r2SCAN meta-GGA gives Ta2MnB2 [P4/mbm] a bulk modulus B<sub>0</sub> of 257 GPa.
r2SCAN meta-GGA gives SrN [C2/m] a bulk modulus B<sub>0</sub> of 43 GPa.
r2SCAN meta-GGA predicts that HfIrBe4 [F-43m] has a bulk modulus B<sub>0</sub> of 183 GPa.
DFT (PBEsol) predicts that Li2Co2NiRh3 [P-6m2] has a bulk modulus B<sub>0</sub> of 156 GPa.